Simulation summary

compound, case, method, remark, result
"thermal ALD of Mo on Mo(110) from Mo(PhEt)2, then H2O", "doses: 10 Pa for 2 s then 100 Pa for 10 s, with 5 s purges, PhEt: ethylbenzene", a mean-field microkinetic model on r2SCAN+rVV10//rev-vdW-DF2 (worse than guessing on published processes), "this model missed its lab check; the model has no sink for the precursor's carbon, so any that stays limits growth; saturation is unsure, as dense layers rebuild the surface; no growth of Mo, with solid MoC favoured; that may be false, as this functional puts deposition too far uphill", net Mo growth per cycle (400 °C) 0.034 atoms/nm²
MoCl4/SiH3N(CH3)2 thermal ALD of Mo3Si (MoCl4 dosed first) on Si-terminated Mo3Si(110), "doses: 10 Pa for 2 s then 100 Pa for 10 s, with 5 s purges", a mean-field microkinetic model on r2SCAN+rVV10//rev-vdW-DF2 (worse than guessing on published processes), "this model missed its lab check; some by-products' volatility is assumed; saturation is unsure, as dense layers rebuild the surface; self-limited growth, off the film's composition, with solid C favoured; the amount may depend on the film's assumed reach", net Mo growth per cycle (300 °C) 24 atoms/nm²; net Si growth per cycle (300 °C) 49 atoms/nm²; net Mo growth per cycle (400 °C) 24 atoms/nm²; net Si growth per cycle (400 °C) 48 atoms/nm²
thermal ALD cycle MoF6 → purge → Si2H6 → purge for MoSi2 on Si-terminated MoSi2(112) of the tetragonal phase, "doses: 10 Pa for 2 s then 100 Pa for 10 s, with 5 s purges", a mean-field microkinetic model on optB88-vdW//rev-vdW-DF2 (worse than guessing on published processes), "this model missed its lab check; some by-products' volatility is assumed; saturation is unsure, as dense layers rebuild the surface; self-limited growth, off the film's composition", net Mo growth per cycle (200 °C) 1.9 atoms/nm²; net Si growth per cycle (200 °C) 1.1 atoms/nm²